| compound | space group | theory | result |
|---|---|---|---|
| ScZrFe2 | Fm-3m | r2SCAN | unscreened Drude plasma frequency ħω_p 3.35 eV; ħω of the lowest plasmon 14.00 eV; plasmonic figure of merit −ε′/ε″ at 633 nm 0.07; solar absorptance of an opaque sample 42 %; T_vis of a 10 nm film 24 %; mean imaginary part of the interband dielectric function from 800 to 2500 nm 33 |
| Sr2Pt4BiAs3 | P-4m2 | r2SCAN | unscreened Drude plasma frequency ħω_p 3.85 eV; unscreened plasma energy (minimum over polarisation directions) 2.82 eV; ħω of the lowest plasmon 13.12 eV; plasmonic figure of merit −ε′/ε″ at 633 nm 0.22; solar absorptance of an opaque sample 44 %; T_vis of a 10 nm film 40 % |
| Sr2TaIr4Ge3 | P-4m2 | r2SCAN | unscreened Drude plasma frequency ħω_p 2.61 eV; unscreened plasma energy (minimum over polarisation directions) 1.09 eV; ħω of the lowest plasmon 15.21 eV; solar absorptance of an opaque sample 51 %; T_vis of a 10 nm film 36 %; spectral width of the hyperbolic regime 0.00 eV |
| Y6Ir5Au | Immm | r2SCAN | unscreened Drude plasma frequency ħω_p 4.87 eV; unscreened plasma energy (minimum over polarisation directions) 3.72 eV; ħω of the lowest plasmon 11.25 eV; plasmonic figure of merit −ε′/ε″ at 633 nm 0.78; solar absorptance of an opaque sample 37 %; T_vis of a 10 nm film 46 % |
| Sc3PdAu2 | P4/mmm | r2SCAN | unscreened Drude plasma frequency ħω_p 5.47 eV; unscreened plasma energy (minimum over polarisation directions) 4.63 eV; ħω of the lowest plasmon 11.76 eV; plasmonic figure of merit −ε′/ε″ at 633 nm 0.78; solar absorptance of an opaque sample 38 %; T_vis of a 10 nm film 63 % |
| CaY4Al5 | P4/mmm | r2SCAN | unscreened Drude plasma frequency ħω_p 3.48 eV; unscreened plasma energy (minimum over polarisation directions) 2.69 eV; ħω of the lowest plasmon 13.39 eV; plasmonic figure of merit −ε′/ε″ at 633 nm 0.04; solar absorptance of an opaque sample 42 %; T_vis of a 10 nm film 16 % |
| Zr3IrCu2 | Cmmm | r2SCAN | unscreened Drude plasma frequency ħω_p 4.11 eV; unscreened plasma energy (minimum over polarisation directions) 3.17 eV; ħω of the lowest plasmon 13.69 eV; plasmonic figure of merit −ε′/ε″ at 633 nm 0.47; solar absorptance of an opaque sample 39 %; T_vis of a 10 nm film 32 % |
| Y2Pt3Zn | Fmmm | r2SCAN | unscreened Drude plasma frequency ħω_p 3.77 eV; unscreened plasma energy (minimum over polarisation directions) 3.44 eV; ħω of the lowest plasmon 12.19 eV; solar absorptance of an opaque sample 43 %; T_vis of a 10 nm film 29 %; spectral width of the hyperbolic regime 0.00 eV |
| La2MgPd4Si3 | P-4m2 | r2SCAN | unscreened Drude plasma frequency ħω_p 3.83 eV; unscreened plasma energy (minimum over polarisation directions) 2.51 eV; ħω of the lowest plasmon 13.61 eV; plasmonic figure of merit −ε′/ε″ at 633 nm 0.16; solar absorptance of an opaque sample 42 %; T_vis of a 10 nm film 36 % |
| Hf2MnRu | P4/mmm | r2SCAN | unscreened Drude plasma frequency ħω_p 4.77 eV; unscreened plasma energy (minimum over polarisation directions) 4.70 eV; ħω of the lowest plasmon 16.54 eV; solar absorptance of an opaque sample 45 %; T_vis of a 10 nm film 28 %; spectral width of the hyperbolic regime 0.00 eV |
| Sr6Au5Sn | Immm | r2SCAN | unscreened Drude plasma frequency ħω_p 3.66 eV; unscreened plasma energy (minimum over polarisation directions) 3.29 eV; ħω of the lowest plasmon 9.80 eV; plasmonic figure of merit −ε′/ε″ at 633 nm 1.2; solar absorptance of an opaque sample 39 %; T_vis of a 10 nm film 60 % |
| Ba2Nb5O9 | P4/mmm | r2SCAN | unscreened Drude plasma frequency ħω_p 3.08 eV; unscreened plasma energy (minimum over polarisation directions) 1.25 eV; ħω of the lowest plasmon 13.37 eV; interband transition threshold 0.57 eV; solar absorptance of an opaque sample 62 %; T_vis of a 10 nm film 51 % |
| CaAlGe | Pnma | r2SCAN | unscreened Drude plasma frequency ħω_p 3.69 eV; unscreened plasma energy (minimum over polarisation directions) 2.39 eV; ħω of the lowest plasmon 13.93 eV; solar absorptance of an opaque sample 48 %; T_vis of a 10 nm film 27 %; spectral width of the hyperbolic regime 0.00 eV |
| YAu7Zn5 | Imm2 | r2SCAN | unscreened Drude plasma frequency ħω_p 5.06 eV; unscreened plasma energy (minimum over polarisation directions) 4.86 eV; plasmonic figure of merit −ε′/ε″ at 633 nm 0.98; solar absorptance of an opaque sample 26 %; T_vis of a 10 nm film 25 %; spectral width of the hyperbolic regime 0.00 eV |
| SrRu2BP | I4mm | r2SCAN | unscreened Drude plasma frequency ħω_p 2.62 eV; unscreened plasma energy (minimum over polarisation directions) 1.56 eV; ħω of the lowest plasmon 16.36 eV; solar absorptance of an opaque sample 56 %; T_vis of a 10 nm film 35 %; spectral width of the hyperbolic regime 0.00 eV |
| Mg3Rh2In | Cmmm | r2SCAN | unscreened Drude plasma frequency ħω_p 4.73 eV; unscreened plasma energy (minimum over polarisation directions) 3.39 eV; ħω of the lowest plasmon 13.52 eV; plasmonic figure of merit −ε′/ε″ at 633 nm 0.24; solar absorptance of an opaque sample 42 %; T_vis of a 10 nm film 36 % |
| GdNi4B | P6/mmm | r2SCAN | unscreened Drude plasma frequency ħω_p 3.55 eV; unscreened plasma energy (minimum over polarisation directions) 2.75 eV; ħω of the lowest plasmon 14.69 eV; plasmonic figure of merit −ε′/ε″ at 633 nm 0.19; solar absorptance of an opaque sample 38 %; T_vis of a 10 nm film 21 % |
| FeCo3 | P4/mmm | r2SCAN | unscreened Drude plasma frequency ħω_p 7.11 eV; unscreened plasma energy (minimum over polarisation directions) 6.67 eV; ħω of the lowest plasmon 12.06 eV; plasmonic figure of merit −ε′/ε″ at 633 nm 0.38; solar absorptance of an opaque sample 31 %; T_vis of a 10 nm film 20 % |
| AlTiN2 | P4/mmm | r2SCAN | unscreened Drude plasma frequency ħω_p 6.01 eV; unscreened plasma energy (minimum over polarisation directions) 5.50 eV; ħω of the lowest plasmon 2.25 eV; above-plasmon transparency window width 0.18 eV; plasmonic figure of merit −ε′/ε″ at 633 nm 3.2; solar absorptance of an opaque sample 36 % |
| YPd5Ge | P4/mmm | r2SCAN | unscreened Drude plasma frequency ħω_p 3.88 eV; unscreened plasma energy (minimum over polarisation directions) 3.59 eV; ħω of the lowest plasmon 8.67 eV; interband transition threshold 0.45 eV; solar absorptance of an opaque sample 46 %; T_vis of a 10 nm film 17 % |
| MnFe | P-3m1 | r2SCAN | unscreened Drude plasma frequency ħω_p 3.51 eV; unscreened plasma energy (minimum over polarisation directions) 2.54 eV; ħω of the lowest plasmon 9.27 eV; plasmonic figure of merit −ε′/ε″ at 633 nm 0.11; solar absorptance of an opaque sample 38 %; T_vis of a 10 nm film 23 % |
| ScCoPtIn | F-43m | r2SCAN | unscreened Drude plasma frequency ħω_p 4.09 eV; ħω of the lowest plasmon 13.39 eV; solar absorptance of an opaque sample 47 %; T_vis of a 10 nm film 27 %; mean imaginary part of the interband dielectric function from 800 to 2500 nm 21 |
| La3Au4Si4 | Immm | r2SCAN | unscreened Drude plasma frequency ħω_p 2.98 eV; unscreened plasma energy (minimum over polarisation directions) 1.97 eV; ħω of the lowest plasmon 13.04 eV; solar absorptance of an opaque sample 49 %; T_vis of a 10 nm film 29 %; spectral width of the hyperbolic regime 0.00 eV |
| K3La2ThS6 | C2/m | r2SCAN+rVV10 | unscreened Drude plasma frequency ħω_p 1.82 eV; unscreened plasma energy (minimum over polarisation directions) 1.54 eV; ħω of the lowest plasmon 0.83 eV; above-plasmon transparency window width 0.13 eV; solar absorptance of an opaque sample 84 %; T_vis of a 10 nm film 89 % |